First-principles data

With r²SCAN with a full core hole, we obtain for an O atom (neighbours Ga at 1.82 Å (which has 5 O), Ga at 1.82 Å (4 O), Ga at 1.93 Å (5 O)) in amorphous Ga2O3 (undefected host, quenched structure no. 7, broadening width 1 eV, energies corrected to reproduce the experimental peak in ZnO) (remark: such values missed their lab check; a learned potential made the glass) an onset of the O K-edge absorption (where the cross-section reaches 0.25 Mb) of 533.19 eV, a centroid of the O K-edge absorption (over 528 to 548 eV) of 539.21 eV, a peak energy of the O K-edge absorption (1st of 3 peaks) of 534.6 eV, a peak energy of the O K-edge absorption (2nd of 3 peaks) of 538.2 eV and a peak energy of the O K-edge absorption (3rd of 3 peaks) of 543.8 eV.
Calculations on the mean spectrum of 8 random O atoms in low-density a-InGaZnO4 (ρ = 4.75 g/cm³) (undefected host, quenched structure no. 8, broadening width 1 eV, energies corrected to reproduce the experimental peak in ZnO) with r²SCAN with a full core hole (remark: such values missed their lab check; a learned potential made the glass) yield an onset of the O K-edge absorption (where the cross-section reaches 0.25 Mb) of 531.64 eV, a centroid of the O K-edge absorption (over 528 to 548 eV) of 538.48 eV, a peak energy of the O K-edge absorption (1st of 2 peaks) of 533.7 eV and a peak energy of the O K-edge absorption (2nd of 2 peaks) of 537.1 eV.
Calculations on the O atom (of those within 4 Å) whose 1s level changes most at an O vacancy (charge 0) in amorphous In-Ga-Zn oxide (In:Ga:Zn = 5:1:6) with r²SCAN with a full core hole (remark: such values missed their lab check; a learned potential made the glass; some sites may ionize in a larger cell; some sites include a lasting rearrangement of the glass) yield an onset of the O K-edge absorption (where the cross-section reaches 0.25 Mb, with 1 eV broadening, calibrated to ZnO's measured peak, mean over the 5 sites where it's bonded to 1 In and 3 Zn) of 531.69 eV, a centroid of the O K-edge absorption (over 528 to 548 eV, with 1 eV broadening, calibrated to ZnO's measured peak, mean over 26 sites) of 538.38 eV, a centroid of the O K-edge absorption (over 528 to 548 eV, with 1 eV broadening, calibrated to ZnO's measured peak, lowest of 26 sites) of 537.83 eV, a centroid of the O K-edge absorption (over 528 to 548 eV, with 1 eV broadening, calibrated to ZnO's measured peak, highest of 26 sites) of 538.81 eV, a scatter (1σ) of the centroid of the O K-edge absorption (over 26 sites) of 0.23 eV and a centroid of the O K-edge absorption (over 528 to 548 eV, with 1 eV broadening, calibrated to ZnO's measured peak, mean over the 3 sites where it's bonded to 1 Ga and 3 Zn) of 538.55 eV.
With r²SCAN with half a core hole, we obtain for the mean spectrum of 8 random O atoms in amorphous In-Ga-O with In:Ga = 1:2 (undefected host, quenched structure no. 8, broadening width 1 eV, energies corrected to reproduce the experimental peak in ZnO) (remark: such values missed their lab check; a learned potential made the glass) an onset of the O K-edge absorption (where the cross-section reaches 0.25 Mb) of 532.49 eV, a centroid of the O K-edge absorption (over 528 to 548 eV) of 539.16 eV and a peak energy of the O K-edge absorption (the only peak) of 537.3 eV.
Calculations on an O atom (neighbours In at 2.09 Å (which has 5 O), In at 2.19 Å (5 O), In at 2.25 Å (6 O)) in amorphous In-Zn-O with In:Zn = 5:1 (undefected host, quenched structure no. 5, broadening width 1 eV, energies corrected to reproduce the experimental peak in ZnO) with LAK with a full core hole on r²SCAN geometries (remark: such values missed their lab check; a learned potential made the glass) yield an onset of the O K-edge absorption (where the cross-section reaches 0.25 Mb) of 530.97 eV, a centroid of the O K-edge absorption (over 528 to 548 eV) of 537.76 eV, a peak energy of the O K-edge absorption (1st of 4 peaks) of 532.7 eV, a peak energy of the O K-edge absorption (2nd of 4 peaks) of 534.8 eV, a peak energy of the O K-edge absorption (3rd of 4 peaks) of 538.9 eV and a peak energy of the O K-edge absorption (4th of 4 peaks) of 543.6 eV.
Calculations on the mean spectrum of 64 random O atoms in amorphous In-Ga-Zn-O (In:Ga:Zn = 1:1:2) (pristine, broadened by 1 eV, energies aligned to the experimental peak of ZnO) with r²SCAN with half a core hole (remark: such values missed their lab check; a learned potential made the glass) yield an onset of the O K-edge absorption (where the cross-section reaches 0.25 Mb) of 531.88 eV, a centroid of the O K-edge absorption (over 528 to 548 eV) of 538.84 eV and a peak energy of the O K-edge absorption (the only peak) of 537.5 eV.
Calculations on an O atom (neighbours Zn at 1.89 Å (which has 3 O), In at 2.20 Å (6 O), In at 2.23 Å (6 O), In at 2.25 Å (6 O)) in amorphous In-Ga-Zn-O (In:Ga:Zn = 3:1:1) (undefected host, quenched structure no. 5, broadening width 1 eV, energies corrected to reproduce the experimental peak in ZnO) with r²SCAN with a full core hole (remark: such values missed their lab check; a learned potential made the glass) yield an onset of the O K-edge absorption (where the cross-section reaches 0.25 Mb) of 532.20 eV, a centroid of the O K-edge absorption (over 528 to 548 eV) of 537.81 eV, a peak energy of the O K-edge absorption (1st of 2 peaks) of 534.3 eV and a peak energy of the O K-edge absorption (2nd of 2 peaks) of 538.5 eV.
With LAK with a full core hole on r²SCAN geometries, we obtain for an O atom (of a hydroxyl; neighbours Ga at 1.89 Å (which has 4 O), Zn at 1.96 Å (4 O); H at 0.988 Å; 0.99 Å from the defect) at interstitial H (charge +1; as a hydroxyl; nearest metals Ga at 2.3 Å, Zn at 2.6 Å, Ga at 2.7 Å, Zn at 2.9 Å and Zn at 3.1 Å) in amorphous Ga-Zn-O with Ga:Zn = 1:5 (spectral broadening 1 eV, measured ZnO peak used as the energy calibration standard) (remark: such values missed their lab check; a learned potential made the glass) an onset of the O K-edge absorption (where the cross-section reaches 0.25 Mb) of 533.95 eV, a centroid of the O K-edge absorption (over 528 to 548 eV) of 539.50 eV and a peak energy of the O K-edge absorption (the only peak) of 538.6 eV.
Calculations on an O atom (neighbours Ga at 1.82 Å (which has 4 O), Ga at 1.84 Å (5 O), Ga at 2.08 Å (5 O)) in amorphous In-Ga-Zn-O (In:Ga:Zn = 1:2:1) (undefected host, quenched structure no. 6, broadening width 1 eV, energies corrected to reproduce the experimental peak in ZnO) with LAK with a full core hole on r²SCAN geometries (remark: such values missed their lab check; a learned potential made the glass) yield an onset of the O K-edge absorption (where the cross-section reaches 0.25 Mb) of 532.61 eV, a centroid of the O K-edge absorption (over 528 to 548 eV) of 538.91 eV, a peak energy of the O K-edge absorption (1st of 2 peaks) of 536.9 eV and a peak energy of the O K-edge absorption (2nd of 2 peaks) of 545.6 eV.
With r²SCAN with a full core hole, we obtain for an O atom (neighbours Zn at 2.01 Å (which has 4 O), In at 2.10 Å (4 O), In at 2.23 Å (5 O), In at 2.28 Å (6 O)) in amorphous In-Ga-Zn oxide (In:Ga:Zn = 2:1:2) (defect-free, quenched sample 6, 1 eV broadening, energy scale calibrated to ZnO's measured peak) (remark: such values missed their lab check; a learned potential made the glass) an onset of the O K-edge absorption (where the cross-section reaches 0.25 Mb) of 531.61 eV, a centroid of the O K-edge absorption (over 528 to 548 eV) of 538.41 eV, a peak energy of the O K-edge absorption (1st of 3 peaks) of 533.2 eV, a peak energy of the O K-edge absorption (2nd of 3 peaks) of 538.9 eV and a peak energy of the O K-edge absorption (3rd of 3 peaks) of 544.4 eV.
Calculations on an O atom (neighbours Ga at 1.95 Å (which has 5 O), In at 2.13 Å (6 O), In at 2.16 Å (6 O), In at 2.22 Å (6 O)) in amorphous In-Ga-O with In:Ga = 2:1 (undefected host, quenched structure no. 7, broadening width 1 eV, energies corrected to reproduce the experimental peak in ZnO) with r²SCAN with half a core hole (remark: such values missed their lab check; a learned potential made the glass) yield an onset of the O K-edge absorption (where the cross-section reaches 0.25 Mb) of 531.74 eV, a centroid of the O K-edge absorption (over 528 to 548 eV) of 538.91 eV, a peak energy of the O K-edge absorption (1st of 3 peaks) of 534.8 eV, a peak energy of the O K-edge absorption (2nd of 3 peaks) of 538.1 eV and a peak energy of the O K-edge absorption (3rd of 3 peaks) of 541.5 eV.
Calculations on an O atom (neighbours Ga at 1.83 Å (which has 4 O), Ga at 1.86 Å (3 O), In at 2.21 Å (6 O); 2.3 Å from the defect) at an O vacancy (charge 0; the missing O was bonded to 3 Ga; nearest metals Ga at 1.6 Å, Ga at 1.7 Å, Ga at 2.4 Å, Ga at 2.8 Å and Ga at 3.2 Å) in amorphous In-Ga-Zn-O (In:Ga:Zn = 1:4:1) (spectral broadening 1 eV, measured ZnO peak used as the energy calibration standard) with r²SCAN with a full core hole (remark: such values missed their lab check; a learned potential made the glass) yield an onset of the O K-edge absorption (where the cross-section reaches 0.25 Mb) of 532.06 eV, a centroid of the O K-edge absorption (over 528 to 548 eV) of 538.53 eV, a peak energy of the O K-edge absorption (1st of 4 peaks) of 533.7 eV, a peak energy of the O K-edge absorption (2nd of 4 peaks) of 535.0 eV, a peak energy of the O K-edge absorption (3rd of 4 peaks) of 539.3 eV and a peak energy of the O K-edge absorption (4th of 4 peaks) of 543.2 eV.
With r²SCAN with half a core hole, we obtain for an O atom (neighbours Ga at 1.85 Å (which has 5 O), Ga at 1.87 Å (4 O), Ga at 2.06 Å (5 O)) in amorphous Ga-Zn oxide (Ga:Zn = 5:1) (defect-free, quenched sample 4, 1 eV broadening, energy scale calibrated to ZnO's measured peak) (remark: such values missed their lab check; a learned potential made the glass) an onset of the O K-edge absorption (where the cross-section reaches 0.25 Mb) of 532.51 eV, a centroid of the O K-edge absorption (over 528 to 548 eV) of 539.34 eV, a peak energy of the O K-edge absorption (1st of 4 peaks) of 534.4 eV, a peak energy of the O K-edge absorption (2nd of 4 peaks) of 538.4 eV, a peak energy of the O K-edge absorption (3rd of 4 peaks) of 541.1 eV and a peak energy of the O K-edge absorption (4th of 4 peaks) of 543.9 eV.
With r²SCAN with half a core hole, we obtain for the mean spectrum of 8 random O atoms in amorphous In-Ga-Zn-O (In:Ga:Zn = 3:2:1) (undefected host, quenched structure no. 2, broadening width 1 eV, energies corrected to reproduce the experimental peak in ZnO) (remark: such values missed their lab check; a learned potential made the glass) an onset of the O K-edge absorption (where the cross-section reaches 0.25 Mb) of 531.56 eV, a centroid of the O K-edge absorption (over 528 to 548 eV) of 538.62 eV, a peak energy of the O K-edge absorption (1st of 2 peaks) of 534.4 eV and a peak energy of the O K-edge absorption (2nd of 2 peaks) of 538.3 eV.
Calculations on an O atom (neighbours Ga at 1.97 Å (which has 5 O), In at 2.24 Å (4 O), In at 2.24 Å (6 O), In at 2.28 Å (5 O); 2.61 Å from the defect) at an O vacancy (charge 0; the missing O was bonded to 3 In and 1 Ga; nearest metals In at 1.7 Å, In at 2.0 Å, Ga at 2.4 Å, In at 2.7 Å and In at 3.6 Å) in amorphous In-Ga oxide (In:Ga = 3:1) (1 eV broadening, energy scale calibrated to ZnO's measured peak) with LAK with a full core hole on r²SCAN geometries (remark: such values missed their lab check; a learned potential made the glass) yield an onset of the O K-edge absorption (where the cross-section reaches 0.25 Mb) of 531.83 eV, a centroid of the O K-edge absorption (over 528 to 548 eV) of 538.34 eV, a peak energy of the O K-edge absorption (1st of 2 peaks) of 533.5 eV and a peak energy of the O K-edge absorption (2nd of 2 peaks) of 538.4 eV.
Calculations on an O atom (neighbours Ga at 1.84 Å (which has 4 O), In at 2.02 Å (6 O), In at 2.10 Å (6 O); 2.98 Å from the defect) at an O vacancy (charge 0; the missing O was bonded to 2 Ga and 1 Zn; nearest metals Ga at 1.5 Å, Ga at 1.7 Å, Zn at 2.1 Å, Ga at 3.2 Å and In at 3.5 Å) in amorphous In-Ga-Zn oxide (In:Ga:Zn = 10:1:1) (1 eV broadening, energy scale calibrated to ZnO's measured peak) with r²SCAN with half a core hole (remark: such values missed their lab check; a learned potential made the glass; it may ionize in a larger cell) yield an onset of the O K-edge absorption (where the cross-section reaches 0.25 Mb) of 532.01 eV, a centroid of the O K-edge absorption (over 528 to 548 eV) of 539.11 eV, a peak energy of the O K-edge absorption (1st of 3 peaks) of 533.5 eV, a peak energy of the O K-edge absorption (2nd of 3 peaks) of 538.2 eV and a peak energy of the O K-edge absorption (3rd of 3 peaks) of 541.4 eV.
With r²SCAN with half a core hole, we obtain for an O atom (neighbours In at 2.10 Å (which has 6 O), Zn at 2.11 Å (4 O), In at 2.13 Å (6 O), In at 2.15 Å (5 O)) in amorphous In-Ga-Zn-O (In:Ga:Zn = 2:1:1) (undefected host, quenched structure no. 7, broadening width 1 eV, energies corrected to reproduce the experimental peak in ZnO) (remark: such values missed their lab check; a learned potential made the glass) an onset of the O K-edge absorption (where the cross-section reaches 0.25 Mb) of 531.36 eV, a centroid of the O K-edge absorption (over 528 to 548 eV) of 538.65 eV, a peak energy of the O K-edge absorption (1st of 2 peaks) of 534.2 eV and a peak energy of the O K-edge absorption (2nd of 2 peaks) of 538.3 eV.
With r²SCAN with a full core hole, we obtain for an O atom (neighbours Ga at 1.81 Å (which has 4 O), Ga at 1.81 Å (4 O), Zn at 2.07 Å (4 O); 3.29 Å from the defect) at an O vacancy (charge +2; the missing O was bonded to 2 Ga and 1 Zn; nearest metals Ga at 1.6 Å, Ga at 2.0 Å, Zn at 2.0 Å, Zn at 3.0 Å and Zn at 3.4 Å) in amorphous Ga-Zn-O with Ga:Zn = 1:1 (spectral broadening 1 eV, measured ZnO peak used as the energy calibration standard) (remark: such values missed their lab check; a learned potential made the glass; includes a lasting rearrangement of the glass) an onset of the O K-edge absorption (where the cross-section reaches 0.25 Mb) of 532.62 eV, a centroid of the O K-edge absorption (over 528 to 548 eV) of 539.01 eV, a peak energy of the O K-edge absorption (1st of 2 peaks) of 536.7 eV and a peak energy of the O K-edge absorption (2nd of 2 peaks) of 546.4 eV.
Calculations on an O atom (neighbours Zn at 2.02 Å (which has 3 O), Zn at 2.05 Å (4 O), Zn at 2.08 Å (4 O), Zn at 2.11 Å (4 O), Zn at 2.17 Å (4 O); 2.75 Å from the defect) at an O vacancy (charge 0; the missing O was bonded to 4 Zn; nearest metals Zn at 1.7 Å, Zn at 1.8 Å, Zn at 1.9 Å, Zn at 2.1 Å and Zn at 3.2 Å) in amorphous In-Zn oxide (In:Zn = 1:5) (1 eV broadening, energy scale calibrated to ZnO's measured peak) with LAK with a full core hole on r²SCAN geometries (remark: such values missed their lab check; a learned potential made the glass; it may ionize in a larger cell) yield an onset of the O K-edge absorption (where the cross-section reaches 0.25 Mb) of 531.94 eV, a centroid of the O K-edge absorption (over 528 to 548 eV) of 538.17 eV, a peak energy of the O K-edge absorption (1st of 2 peaks) of 535.3 eV and a peak energy of the O K-edge absorption (2nd of 2 peaks) of 544.9 eV.
With r²SCAN with half a core hole, we obtain for an O atom (neighbours Zn at 1.96 Å (which has 4 O), In at 2.12 Å (5 O), In at 2.20 Å (6 O), In at 2.24 Å (5 O)) in amorphous In-Ga-Zn-O (In:Ga:Zn = 4:1:1) (defect-free quenched model 5 in its rearranged, lower-energy state, convolved with a 1 eV broadening function, energy axis calibrated on the observed ZnO peak) (remark: such values missed their lab check; a learned potential made the glass) an onset of the O K-edge absorption (where the cross-section reaches 0.25 Mb) of 531.90 eV, a centroid of the O K-edge absorption (over 528 to 548 eV) of 538.37 eV, a peak energy of the O K-edge absorption (1st of 2 peaks) of 534.0 eV and a peak energy of the O K-edge absorption (2nd of 2 peaks) of 537.4 eV.
With r²SCAN with a full core hole, we obtain for an O atom (neighbours Ga at 1.84 Å (which has 4 O), Zn at 1.87 Å (4 O), Zn at 1.99 Å (4 O); 2.63 Å from the defect) at an O vacancy (charge +2; the missing O was bonded to 1 Ga and 2 Zn; nearest metals Zn at 2.1 Å, Ga at 2.5 Å, Zn at 2.5 Å, Ga at 2.6 Å and Ga at 3.7 Å) in amorphous Ga-Zn-O with Ga:Zn = 1:2 (spectral broadening 1 eV, measured ZnO peak used as the energy calibration standard) (remark: such values missed their lab check; a learned potential made the glass) an onset of the O K-edge absorption (where the cross-section reaches 0.25 Mb) of 532.25 eV, a centroid of the O K-edge absorption (over 528 to 548 eV) of 538.64 eV, a peak energy of the O K-edge absorption (1st of 3 peaks) of 533.7 eV, a peak energy of the O K-edge absorption (2nd of 3 peaks) of 536.7 eV and a peak energy of the O K-edge absorption (3rd of 3 peaks) of 544.3 eV.
Calculations on an O atom (neighbours Ga at 1.85 Å (which has 4 O), Ga at 1.92 Å (5 O), Ga at 1.94 Å (4 O)) in amorphous In-Ga-O with In:Ga = 1:5 (undefected host, quenched structure no. 2, broadening width 1 eV, energies corrected to reproduce the experimental peak in ZnO) with LAK with a full core hole on r²SCAN geometries (remark: such values missed their lab check; a learned potential made the glass) yield an onset of the O K-edge absorption (where the cross-section reaches 0.25 Mb) of 532.85 eV, a centroid of the O K-edge absorption (over 528 to 548 eV) of 539.09 eV, a peak energy of the O K-edge absorption (1st of 3 peaks) of 534.5 eV, a peak energy of the O K-edge absorption (2nd of 3 peaks) of 542.9 eV and a peak energy of the O K-edge absorption (3rd of 3 peaks) of 545.5 eV.
With r²SCAN with half a core hole, we obtain for an O atom (neighbours Zn at 1.96 Å (which has 4 O), In at 2.09 Å (4 O), In at 2.14 Å (6 O), Zn at 2.22 Å (5 O)) in amorphous In-Zn-O with In:Zn = 1:1 (undefected host, quenched structure no. 5, broadening width 1 eV, energies corrected to reproduce the experimental peak in ZnO) (remark: such values missed their lab check; a learned potential made the glass) an onset of the O K-edge absorption (where the cross-section reaches 0.25 Mb) of 531.13 eV, a centroid of the O K-edge absorption (over 528 to 548 eV) of 538.54 eV, a peak energy of the O K-edge absorption (1st of 5 peaks) of 535.0 eV, a peak energy of the O K-edge absorption (2nd of 5 peaks) of 536.7 eV, a peak energy of the O K-edge absorption (3rd of 5 peaks) of 538.2 eV and a peak energy of the O K-edge absorption (4th of 5 peaks) of 540.3 eV.
Calculations on an O atom (of a hydroxyl; neighbours Ga at 2.08 Å (which has 5 O), In at 2.23 Å (6 O), In at 2.33 Å (5 O); H at 0.973 Å; 0.97 Å from the defect) at interstitial H (charge +1; as a hydroxyl; nearest metals Ga at 2.5 Å, In at 2.7 Å, Ga at 2.8 Å, Zn at 2.8 Å and In at 2.9 Å) in amorphous In-Ga-Zn-O (In:Ga:Zn = 2:2:1) (spectral broadening 1 eV, measured ZnO peak used as the energy calibration standard) with r²SCAN with half a core hole (remark: such values missed their lab check; a learned potential made the glass) yield an onset of the O K-edge absorption (where the cross-section reaches 0.25 Mb) of 533.88 eV, a centroid of the O K-edge absorption (over 528 to 548 eV) of 539.88 eV, a peak energy of the O K-edge absorption (1st of 2 peaks) of 538.4 eV and a peak energy of the O K-edge absorption (2nd of 2 peaks) of 540.3 eV.